| crystal | symmetry | case | functional | remark | result |
|---|---|---|---|---|---|
| MoW₂ZrSe₃S₅ | Pm | -0.5% [100] uniaxial strain | GAM | - | average DOS within approximately ±0.4 eV of the Fermi level 0.301 states/eV per atom |
| In₄Ag₃CdLa₄Mg₄ | P4̄3m | - | PBEsol | - | average DOS within approximately ±0.4 eV of the Fermi level 0.420 states/eV per atom |
| In₃AsSb₂ | P3̄m1 | P3̄m1 atomic arrangement with 33% mixed pairs | LDA | - | average DOS within approximately ±0.4 eV of the Fermi level 0.553 states/eV per atom |
| HfPdAu6 | C2 | - | PBEsol | - | average DOS within approximately ±0.4 eV of the Fermi level 0.406 states/eV per atom; total energy with respect to the C2/m configuration with 50% unlike-atom pairs 7.598 meV atom⁻¹ |
| ScLuTe₂ | P3̄m1 | - | PBEsol | - | average DOS within approximately ±0.4 eV of the Fermi level 0.521 states/eV per atom |
| Sn₃TaSSe₇ | P3m1 | +0.5% isotropic strain within the (0001) plane | r2SCAN+D3(BJ) | - | average DOS within approximately ±0.4 eV of the Fermi level 0.213 states/eV per atom; strain energy E_s 0.594 meV atom⁻¹; average of the two in-plane principal stresses (tension taken as positive) 0.719 GPa |
| SnSc₆GeS₄ | C2/m | - | HISS | - | average DOS within approximately ±0.4 eV of the Fermi level 0.373 states/eV per atom |
| Hf6GaAs2 | P3 | - | PBEsol | - | average DOS within approximately ±0.4 eV of the Fermi level 0.411 states/eV per atom |
| ZrW₃S₈ | P6̄m2 | - | rev-vdW-DF2 | - | average DOS within approximately ±0.4 eV of the Fermi level 0.146 states/eV per atom |
| CrAg3 | I4/mmm | - | r2SCAN+rVV10 | - | average DOS within approximately ±0.4 eV of the Fermi level 0.282 states/eV per atom; maximum site-projected spin moment 4.044 μ_B |
| NiCo₂Fe₅ | P4₂/mmc | - | PBEsol | - | average DOS within approximately ±0.4 eV of the Fermi level 0.904 states/eV per atom; spin polarization near E_F -52.97 %; maximum site-projected spin moment 2.655 μ_B; total energy with respect to the I4/mmm-ordered phase -1.801 meV atom⁻¹ |
| Ru₇V₆ | R3̄m | - | r2SCAN | - | average DOS within approximately ±0.4 eV of the Fermi level 1.055 states/eV per atom |
| Sn₄SSe₆Te | P3m1 | - | rVV10 | - | average DOS within approximately ±0.4 eV of the Fermi level 0.246 states/eV per atom; Hill shear modulus 14.26 GPa; Young's modulus (Voigt–Reuss–Hill average) 37.50 GPa; elastic tensor component C11 81.45 GPa; elastic tensor component C12 30.82 GPa; elastic tensor component C13 20.99 GPa |
| C₂₆H₁₂Br₄FeO₂S₁₂ | C2/c | +2% isotropic strain within the (001) plane | r2SCAN | - | average DOS within approximately ±0.4 eV of the Fermi level 0.076 states/eV per atom; spin polarization near E_F -23.78 %; maximum site-projected spin moment 3.847 μ_B |
| SnReTeS₂Se | Cm | - | r2SCAN | - | average DOS within approximately ±0.4 eV of the Fermi level 0.372 states/eV per atom |
| Sc2Ni9Ga | P4/mmm | -2.4% biaxial strain in the (001) plane | HSEsol | doubtful: the cells may be in different spin or electronic states, so their differences needn't come from the stated change | average DOS within approximately ±0.4 eV of the Fermi level 0.293 states/eV per atom; spin polarization near E_F -51.69 %; maximum site-projected spin moment 0.535 μ_B; strain energy E_s 18.53 meV atom⁻¹; average of the two in-plane principal stresses (tension taken as positive) -5.922 GPa |